Calculated properties

| Crystal | Space group | Method | Magnetization M [μB/atom] |
|---|---|---|---|
| MoAs₂ | Cmc2₁ | r2SCAN | 0.00 |